{"compound": "Ag2RuF6", "space_group": "P42/mnm, No. 136", "method": "r²SCAN", "remark": "the magnetic order is undecided", "magnetic moment [μB/atom]": 0.22}
{"compound": "Mg2HfCrC2N2", "space_group": "P63/mmc, No. 194", "method": "r²SCAN", "density [g/cm³]": 6.40, "energy above competing phases [meV/atom]": 102, "cohesive energy [eV/atom]": 5.50, "states at Fermi level [per eV per atom]": 0.09}
{"compound": "Nb2SeS2", "space_group": "C2/c, No. 15", "method": "r2SCAN+rVV10", "formation energy [eV/atom]": -1.25}
{"compound": "Ca3TiOS4", "space_group": "P1", "method": "r²SCAN", "density [g/cm³]": 2.79, "energy above competing phases [meV/atom]": 59, "cohesive energy [eV/atom]": 5.23}
{"compound": "IrSiTe", "space_group": "R-3m, No. 166", "system": "NM calculation", "method": "r2SCAN+rVV10", "volume [Å³/atom]": 19.7}
{"compound": "Mg3MnScN4", "space_group": "P21/m", "method": "HSE06", "volume [Å³/atom]": 11.6}
{"compound": "Cd3Mn5O8", "space_group": "I-43m, No. 217", "method": "r2SCAN+U", "formation energy [eV/atom]": -1.68}
{"compound": "Rb4Ba6Ni5Ir5O30", "space_group": "P-3m1", "method": "r²SCAN", "remark": "the magnetic order is undecided", "magnetic moment [μB/atom]": 0.42}